Simulation summary

Compound  Symmetry  Functional  Remark  Magnetization M [μB per atom]
Ra3Fe2O7 (radium iron oxide)  Ccce  r2SCAN+U  -  0.7
TiTaGaC (titanium tantalum gallium carbide)  P63mc  PBE  -  0.0
K3Na2Se4I  P63/mmc  r2SCAN+rVV10  -  0.0
RuB  Cmcm  r²SCAN  -  0.0
Sc2Ti2O7 (scandium titanium oxide)  C2/m  HSE06  -  0.0
Cs2Ni3S4  Fmmm  PBE  -  0.0
YRhTe (yttrium rhodium telluride)  F-43m  r2SCAN+rVV10  -  0.0
Na3MoF6 (sodium molybdenum fluoride)  Fm-3m  r2SCAN+U  the magnetic order is undecided  0.3
Ca3N2  P-3m1  r2SCAN+rVV10  -  0.0
Th4Pa3Ru3  Cmcm  r²SCAN  the magnetic order is undecided  0.1
RbFe2F7 (rubidium iron fluoride)  Ima2  r2SCAN+U  -  0.0
KCrTe2  P-3m1  PBE  -  0.0
Li2HfN2 (lithium hafnium nitride)  P42/nmc  r²SCAN  -  0.0
LiCuFe2S4 (lithium copper iron sulfide)  P-1  r²SCAN  -  0.0
Ta2NiCSe  R-3m  r2SCAN+rVV10  -  0.0
Li2Mg3Zn2P4 (lithium magnesium zinc phosphide)  P-42m  r2SCANh  -  0.0